First-principles data

monoclinic CoCdSb4 (space group P2_1/c) | SevenNet-l3i5 (machine-learned potential) | incompressibility: 64 GPa
monoclinic Ni2Cu3 (space group C2/m) | PBE | cell volume per atom: 12 Å3/atom
Ag, (111) film, roughly 12 Å in thickness, outermost Ag sites occupied by Cu | r2SCAN | D(E) averaged from about 0.2 eV below to about 0.2 eV above EF: 0.300 states/eV per atom
orthorhombic ordered MoSe0.5Te1.5 (space group Pmm2), Te-site Sb (SbTe) (site 1 of 3), substitution level 1/12 | rev-vdW-DF2 (remark: doubtful) | lattice constant b: 13.79 Å | c-axis length: 5.998 Å | per-atom volume change ΔV/V0: -1.048 %
tetragonal Fe (space group I4/mmm) | PBE | unit-cell parameter a: 2.418 Å | c-axis length: 3.687 Å
orthorhombic Ga2AlN3 (space group Immm), Ga-site Cd (CdGa), substitution level 1/10 | MACE-MPA-0 (machine-learned potential) | substitution energy: 2.0 eV
Ga3Al2As5 (space group R3m), neutral Ga vacancy (site 3 of 3), 40-atom cell | PBEsol | calculated maximum bandgap in the neighbourhood of the Fermi energy: 0.585 eV | calculated HOMO-LUMO energy gap ΔEHL: 0.000 eV; vs observed: Al0.40Ga0.60As (alloy, F-43m): band gap 1.92 eV (film, 296 K, band-edge photoluminescence peak energy, composition by AES)
H2MnO2, sheet | LDA+U | net magnetic moment μ: 1.0 Bohr magnetons per atom
LiCuCl2 (space group P3m1), (11-20) surface, 5.8 Å film | PBEsol+D3(BJ) | calculated E_gap: 2.3 eV
trigonal ordered In0.5Ga0.25Al0.25P(11-20) surface (space group P3m1), 6.1 Å thick | PBE | ionization potential: 5.6 eV
tetragonal BaCo2As2(101) surface (space group I4/mmm), 11.1 Å thick | PBEsol | workfunction: 4.1 eV
triclinic Ga3Al3AsP5 (space group P1), Al-site Pb (PbAl) (site 1 of 3), substitution level 1/9 | PBE | M_tot per cell: 0.992 Bohr magnetons | highest spin magnetic moment among all atomic sites: 0.111 Bohr magnetons
hcp Co(0001) surface (space group P6_3/mmc), 10.1 Å thick | LDA | D(E) averaged from about 0.2 eV below to about 0.2 eV above EF: 1.026 states/eV per atom | near-EF spin polarization: -66.04 % | highest spin magnetic moment among all atomic sites: 1.646 Bohr magnetons
In3NPAs (space group P3m1), (11-20) surface, 8.0 Å film | PBE | conduction band minimum below the vacuum level: 4.2 eV
orthorhombic ordered In0.75Ga0.25As0.5Sb0.5 (space group Fmm2) | r2SCAN | calculated E_gap: 0.0 eV
TaTe4 (space group P4/mcc), (110) surface, 13.8 Å film | CHGNet 0.3.0 (machine-learned potential) | surface energy σ: 0.0 J m⁻²
orthorhombic ordered GaP0.5Sb0.5(110) surface (space group Pmn2_1), 10.7 Å thick | HSE03 | calculated minimum direct energy gap: 1.415 eV
In4GaSb5 (space group R3m) | SevenNet-l3i5 (machine-learned potential) | elastic constant C44: 11.44 GPa
orthorhombic VTaO4 (space group Cmmm) | PET-OMat-S (machine-learned potential) | cell volume per atom: 12 Å3/atom
tetragonal LaRuSi3 (space group I4mm) | rev-vdW-DF2 | D(E) averaged from about 0.2 eV below to about 0.2 eV above EF: 0.363 states/eV per atom
tetragonal ordered Mg0.25Zn0.75O (space group P-4m2), O-site N (NO) (next to 4 Zn), substitution level 1/16 | PBEsol | calculated HOMO-LUMO energy gap ΔEHL: 0.000 eV
orthorhombic ZnGeN2(100) surface (space group Pna2_1), 8.3 Å thick | optB88-vdW | ionization potential: 5.8 eV
rhombohedral ordered Sc0.5In0.5N(11-20) surface (space group R-3m), 9.9 Å thick | PBE | ionization potential: 4.3 eV
Cu2GaAlO4 (space group P-3m1), (11-20) surface, 7.4 Å film | r²SCAN+D3(BJ)-ATM | ionization potential: 4.7 eV